DFT results

trigonal K₃ScTa₂O₉ [P3̄m1, #164], Zr dopant on a Ta site (Zr_Ta), 1 out of 6 by DFT-PBEsol => density of states within about 0.4 eV of the Fermi level 0.642 states/eV per atom
Nb8W2Mo [C2/m] by MS0 => density of states within about 0.4 eV of the Fermi level 0.976 states/eV per atom
trigonal NbMoCu₂Al₈ [P312, #149], neutral Cu vacancy (V_Cu) (next to 9 Al and 3 Mo), 36-atom supercell by DFT-PBEsol => density of states within about 0.4 eV of the Fermi level 0.617 states/eV per atom
tetragonal Rh₄ZnGe₂ [P4/mmm, #123] by DFT (r2SCAN) => density of states within about 0.4 eV of the Fermi level 0.338 states/eV per atom
D03 Fe₃Ge, Pt dopant on a Fe site (Pt_Fe) (next to 8 Fe), dopant: Pt, 4.17% by DFT-PBEsol => density of states within about 0.4 eV of the Fermi level 0.910 states/eV per atom, spin polarisation near the Fermi level -1.05 %, net spin moment of the cell 39.02 μB, largest spin moment on one atom 2.558 μB
orthorhombic Ti₂TaMoS₈ [Imm2, #44], neutral S vacancy (V_S) (site 1 of 4), 24-atom supercell by GFN1-xTB (tight binding) (remark: doubtful: it relaxed to a cell whose proportions differ from the given one's by over 8%) => density of states within about 0.4 eV of the Fermi level 0.567 states/eV per atom
tetragonal BaSr₂Ca₃ [P4/mmm, #123], neutral Ba vacancy (V_Ba), 24-atom supercell by DFT-PBEsol => density of states within about 0.4 eV of the Fermi level 1.491 states/eV per atom
cabriite (Pd₂CuSn), neutral antisite Sn on the Cu sublattice (Sn_Cu) (next to 2 Cu, 6 Pd and 4 Sn), 32-atom supercell by HSE12s => density of states within about 0.4 eV of the Fermi level 0.363 states/eV per atom
hexagonal SrAg₃Al₂ [P6/mmm, #191], Mg dopant on an Ag site (Mg_Ag), 1 out of 18 by vdW-DF2 => density of states within about 0.4 eV of the Fermi level 0.499 states/eV per atom
cubic MnCo₂Sn [Fm3̄m, #225], Mg dopant on a Sn site (Mg_Sn), 1 out of 8 by r2SCAN+rVV10 => density of states within about 0.4 eV of the Fermi level 0.656 states/eV per atom, spin polarisation near the Fermi level -6.99 %, net spin moment of the cell 40.54 μB, largest spin moment on one atom 3.439 μB
Ti2ZnSn [P4/mmm], Sb substituting for Sn, 1 in 8 by DFT (r2SCAN) => density of states within about 0.4 eV of the Fermi level 0.694 states/eV per atom
monoclinic FeCoNi₂ [Pm, #6] by DFT (r2SCAN) => density of states within about 0.4 eV of the Fermi level 0.808 states/eV per atom, spin polarisation near the Fermi level -63.51 %, largest spin moment on one atom 3.000 μB